## gas-phase reaction Si(NMe2)3(Me-amd) → Si(NMe2)3 + Me-amd, Me-amd: N,N'-dimethylacetamidinato
r2SCAN-D4//PBE0-D3(BJ) results
remark: not checked against measurements
enthalpy of bond dissociation at 298 K: 372.9 kJ mol⁻¹

## the gas-phase reaction MoO2Cl2(OH2) → MoO2Cl2 + H2O
ωB97M-V//PBE0-D3(BJ) results
remark: this method missed its lab check
enthalpy of bond dissociation at 298 K: 35.2 kJ mol⁻¹
ΔG_rxn at 298 K and 1 bar: -4 kJ mol⁻¹
ΔG_rxn at 500 K and 1 bar: -31 kJ mol⁻¹
ΔG_rxn at 700 K and 1 bar: -57 kJ mol⁻¹

## gas-phase reaction Ru(CO)4(py) → Ru(CO)4 + pyridine, py: pyridine
r2SCAN-D4//PBE0-D3(BJ) results
remark: this method missed its lab check
enthalpy of bond dissociation at 298 K: 114.5 kJ mol⁻¹

## gas-phase reaction Zr(OMe)4(NH3) → Zr(OMe)4 + NH3
CCSD(T)//PBE0-D3(BJ) results
remark: not checked against measurements
enthalpy of bond dissociation at 298 K: 53.6 kJ mol⁻¹

## gas-phase reaction SiCl3(NiPr2) → SiCl3 + NiPr2
r2SCAN-D4//PBE0-D3(BJ) results
remark: not checked against measurements
enthalpy of bond dissociation at 298 K: 359.2 kJ mol⁻¹

## gas-phase reaction BMeCl2 → BCl2 + Me
CCSD(T)//PBE0-D3(BJ) results
remark: not checked against measurements
enthalpy of bond dissociation at 298 K: 437.9 kJ mol⁻¹

## gas-phase reaction SnMe(OMe)3 → Sn(OMe)3 + Me
PBE0-D3(BJ) results
enthalpy of bond dissociation at 298 K: 272.0 kJ mol⁻¹
ΔS(298 K, 1 bar) for the reaction: 164 J/(mol K)

## gas-phase reaction GaMe(NH2)2 → GaMe(NH2) + NH2
CCSD(T)//PBE0-D3(BJ) results
remark: not checked against measurements; a structure keeps a stray imaginary mode
enthalpy of bond dissociation at 298 K: 383.6 kJ mol⁻¹